Calculated properties

| Crystal | Space group | System | Method | Remark | Result | lab value |
|---|---|---|---|---|---|---|
| NaGeCl3 | R3c | - | GAM | - | frequency of the lowest Γ-point optical mode (negative values denote imaginary frequencies) 44.19 1/cm | - |
| MgHfNiZn | F-43m | on the lattice of MgHfPtZn | PET-OMat-S (machine-learned potential) | - | frequency of the lowest Γ-point optical mode (negative values denote imaginary frequencies) 91.00 1/cm | - |
| NNbO2Sr | I4cm | uniaxial strain ε = +1% along [110] | r²SCAN | - | frequency of the lowest Γ-point optical mode (negative values denote imaginary frequencies) 62.77 1/cm | - |
| Al2Ru3Si | Cmmm | - | HSE06 | - | frequency of the lowest Γ-point optical mode (negative values denote imaginary frequencies) 123.4 1/cm | - |
| As4Ga4HgS | R3m | - | PET-OMAD-S (machine-learned potential) | - | frequency of the lowest Γ-point optical mode (negative values denote imaginary frequencies) 24.83 1/cm; average lattice thermal conductivity at room temperature 5.425 W/mK; κ_L (⊥ c, 300 K) 7.140 W/mK; lattice thermal conductivity in the c direction at room temperature 1.994 W/mK; average lattice thermal conductivity of the isotopically pure crystal at room temperature 5.480 W/mK | - |
| Cu2HgSSnTe3 | Cm | - | r²SCAN | - | frequency of the lowest Γ-point optical mode (negative values denote imaginary frequencies) 34.94 1/cm | - |
| ordered Hg0.75Zn0.25Se | R3m | - | PBEsol | - | frequency of the lowest Γ-point optical mode (negative values denote imaginary frequencies) 19.74 1/cm | - |
| niobium diarsenide | C2/m | +1% equibiaxial strain in (001) | r²SCAN | - | frequency of the lowest Γ-point optical mode (negative values denote imaginary frequencies) 133.1 1/cm | - |
| β-wolfram | - | -0.75% equibiaxial strain in (001) | PET-OMat-S (machine-learned potential) | - | frequency of the lowest Γ-point optical mode (negative values denote imaginary frequencies) 100.3 1/cm | - |
| Hf3Se2 | I4/mmm | cell parameters taken from Hf3Te2 | r²SCAN+D3(BJ) | - | frequency of the lowest Γ-point optical mode (negative values denote imaginary frequencies) 60.83 1/cm | - |
| Lu2SiO5 | I41/amd | - | PBEsol | - | frequency of the lowest Γ-point optical mode (negative values denote imaginary frequencies) 43.84 1/cm; average lattice thermal conductivity at room temperature 6.079 W/mK; κ_L (⊥ c, 300 K) 7.025 W/mK; average lattice thermal conductivity of the isotopically pure crystal at room temperature 6.085 W/mK | Lu2SiO5 (monoclinic C, C2/c): thermal conductivity = 5.3 W/(m K) (single crystal) |
| VNi2Si2 | I4/mmm | - | N12 | - | frequency of the lowest Γ-point optical mode (negative values denote imaginary frequencies) 162.6 1/cm | - |
| D019 Co3W | P63/mmc | uniaxial strain ε = -3% along [0001] | PET-OMat-S (machine-learned potential) | - | frequency of the lowest Γ-point optical mode (negative values denote imaginary frequencies) 107.5 1/cm | - |
| Bi2CaO6 | P-31m | -1% equibiaxial strain in (0001) | BLYP+D3(BJ) | - | frequency of the lowest Γ-point optical mode (negative values denote imaginary frequencies) 47.18 1/cm | - |
| Cd5SSeTe3 | R3m | uniaxial strain ε = +0.8% along [0001] | PET-OMAD-S (machine-learned potential) | - | frequency of the lowest Γ-point optical mode (negative values denote imaginary frequencies) 20.42 1/cm | - |
| O2RbSc | P63/mmc | - | rev-vdW-DF2 | - | frequency of the lowest Γ-point optical mode (negative values denote imaginary frequencies) 70.76 1/cm | - |
| Mo9NbW2 | Immm | - | PBEsol | - | frequency of the lowest Γ-point optical mode (negative values denote imaginary frequencies) 137.7 1/cm | - |
| SiSn | Cm | at 1.5 GPa | GFN1-xTB (tight binding) | doubtful: this method may have relaxed the cell to another structure than the given one | frequency of the lowest Γ-point optical mode (negative values denote imaginary frequencies) 24.73 1/cm | - |
| tin(IV) oxide | Pbca | +1.5% equibiaxial strain in (001), other strain components zero | SevenNet-l3i5 (machine-learned potential) | - | frequency of the lowest Γ-point optical mode (negative values denote imaginary frequencies) 46.53 1/cm | - |
| As4Ga2MgSn | I-42m | - | PET-MAD-S 1.6 (machine-learned potential) | - | frequency of the lowest Γ-point optical mode (negative values denote imaginary frequencies) 73.65 1/cm; average lattice thermal conductivity at room temperature 16.36 W/mK; κ_L (⊥ c, 300 K) 16.49 W/mK; lattice thermal conductivity in the c direction at room temperature 16.09 W/mK; average lattice thermal conductivity of the isotopically pure crystal at room temperature 16.72 W/mK | - |
| InSiTe3 | P-31m | +1.6% biaxial strain in the (0001) plane | MACE-MPA-0+D3(BJ) (machine-learned potential) | - | frequency of the lowest Γ-point optical mode (negative values denote imaginary frequencies) 32.14 1/cm | - |
| CuGaTe4Zn2 | I-42m | -0.8% equibiaxial strain in (100) | r²SCAN | - | frequency of the lowest Γ-point optical mode (negative values denote imaginary frequencies) 57.81 1/cm | - |
| Hf5Ni | P4/mmm | - | PBEsol | - | frequency of the lowest Γ-point optical mode (negative values denote imaginary frequencies) 50.88 1/cm | - |
| BaInPtSn2 | Imm2 | - | r²SCAN | - | frequency of the lowest Γ-point optical mode (negative values denote imaginary frequencies) 49.08 1/cm | - |